First-principles data

| compound | space group | system | functional | result | expt. |
|---|---|---|---|---|---|
| Hf7Ca2O16 | R-3 | - | r2SCAN | calculated band gap 4.91 eV | - |
| AcTe3 | Cmcm | wavelength: 633, thickness: 10 | r2SCAN+rVV10 | least plasma energy over polarisations 0.50 eV; ratio of the second-greatest to the greatest of the three principal plasma energies 1; reflectance at 633 nm 66 %; plasmonic quality −ε1/ε2 at 633 nm 1.59; lightness L* 78; redness a* 3 | - |
| Sn2MgO5 | C2/c | - | HSE06 | volume 11.9 Å³/atom | - |
| Ti5Si3B | P63/mcm | - | r2SCAN | formation energy -0.83 eV/atom | - |
| Nb3ScO6 | P6322 | - | r2SCAN | volume 11.9 Å³/atom | - |
| Pd2P3S | C2/c | wavelength: 630, thickness: 600, diameter: 10, bias: 0.5, gap: HSE06, bands: semilocal | a photodiode's simulation (drift-diffusion, with HSE06's gap and AMSET on r2SCAN's bands) | photodiode bandwidth 29.27 GHz; quantum efficiency at 630 nm 100 %; bandwidth-efficiency product 29.15 GHz; saturation current density 4811.8 A/cm² | - |
| AlCuSi2P4 | I-4 | - | HSE06 | magnetic moment 0.00 μB/atom | - |
| Y3Gd4LaO8Te2F4 | P4mm | - | Meep, on r2SCAN with the gap of HSE06 | wire-grid extinction ratio at 193 nm 41.2 dB; wire-grid transmittance at 193 nm 29 % | - |
| Al3Ga4Mg | P4/mmm | - | r2SCAN | magnetic moment 0.00 μB/atom | - |
| Sn2CdHgCs4 | P-1 | - | r2SCAN+rVV10 | magnetic moment 0.00 μB/atom | - |
| Y5SnS4 | I4/m | - | r2SCAN+rVV10 | magnetic moment 0.00 μB/atom | - |
| ZnMg3O4 | Pm-3m | - | Boltzmann equation in r2SCAN | share of the lattice thermal conductivity that is tunnelling between modes at 300 K by the Boltzmann equation in r2SCAN 3.00 %; ratio of the best direction's lattice thermal conductivity to the worst's at 300 K by the Boltzmann equation in r2SCAN 1.00; lattice thermal conductivity in its worst direction at 300 K by the Boltzmann equation in r2SCAN 23.15 W/(m K); mean width of the phonons, as a share of their frequency, at 300 K by the Boltzmann equation in r2SCAN 1.50 %; mean lattice thermal conductivity at 300 K by the Boltzmann equation in r2SCAN 23.15 W/(m K) | - |
| Pt3SrSi | P4mm | - | PBEsol | magnetic moment 0.00 μB/atom | - |
| TaLiO2 | P63/mmc | - | r2SCAN | shear modulus 118 GPa; Young's modulus 290 GPa | - |
| Zr3Mg2N5 | C2/m | - | r2SCAN+rVV10 | volume 11.5 Å³/atom | - |
| BaWO3F2 | Pmn21 | - | HSE06 | electronic permittivity 2.82; lowest optical vibration at Γ 26 cm⁻¹; highest vibration at Γ, with the longitudinal shift 991 cm⁻¹ | - |
| RuFe4Si5 | P4/mmm | - | r2SCAN | density 7.25 g/cm³; cohesive energy 5.14 eV/atom; states at Fermi level 0.16 per eV per atom | - |
| beta-SrCN2 | R-3m | - | r2SCANh | calculated least direct gap 5.18 eV; calculated band gap with spin-orbit coupling 4.20 eV; density 3.09 g/cm³; energy above competing phases -418 meV/atom | - |
| Sc2TeS2 | Immm | - | r2SCAN+rVV10 | density 3.77 g/cm³; energy above competing phases 25 meV/atom; cohesive energy 5.35 eV/atom | - |
| In3AuCs2Te6 | C2/c | - | r2SCAN+rVV10 | shear modulus 7 GPa; Young's modulus 20 GPa | - |
| As2S3 | Pnma | - | r2SCAN+rVV10 | calculated least direct gap 1.38 eV | As2S3 (phase not stated): smallest direct gap 2.9 eV (single crystal, optical absorption and reflectivity) |
| Sc3CaO3N | Pm-3m | - | r2SCAN | density 4.24 g/cm³; energy above competing phases 83 meV/atom; cohesive energy 6.35 eV/atom; states at Fermi level 0.27 per eV per atom | - |
| Re4VTa5 | P4/mmm | (110)-oriented surface | r2SCAN | work function 4.70 eV | - |
| SnLa4PbS8 | I-4 | - | r2SCAN | volume 24.3 Å³/atom | - |
| Tc6MoN | R-3 | - | r2SCAN | shear modulus 138 GPa; Young's modulus 362 GPa | - |
| TlSbPo2 | P63/mmc | - | r2SCAN+rVV10 | magnetic moment 0.00 μB/atom | - |
| GaSiAsSe | P63mc | - | r2SCAN+rVV10 | volume 23.8 Å³/atom | - |
| SmHgW2O8 | P-1 | (01-1) surface | r2SCAN+rVV10 | surface energy 0.72 J/m2 | - |
| AlPt6Mg | Fm-3m | (111)-oriented surface | r2SCAN | surface energy 1.70 J/m2 | - |
| bismuth iridate pyrochlore | - | (110)-oriented surface | r2SCAN | surface energy 1.31 J/m2 | - |
| MgSnN2 | R-3m | - | r2SCAN+rVV10 | lattice thermal conductivity along a at 300 K by the Boltzmann equation in r2SCAN 20.84 W/(m K); lattice thermal conductivity along b at 300 K by the Boltzmann equation in r2SCAN 20.84 W/(m K); lattice thermal conductivity along c at 300 K by the Boltzmann equation in r2SCAN 16.05 W/(m K); free path beyond which half of the heat is carried at 300 K by the Boltzmann equation in r2SCAN 65.7 nm; mean lattice thermal conductivity with one isotope of each element at 300 K by the Boltzmann equation in r2SCAN 20.11 W/(m K); share of the heat-carrying phonons' scattering that is by four-phonon collisions at 300 K by the Boltzmann equation in r2SCAN 4.7 % | - |
| HgBa4Si | P21/m | - | linear response in PBEsol | electron-phonon coupling λ 0.74 | - |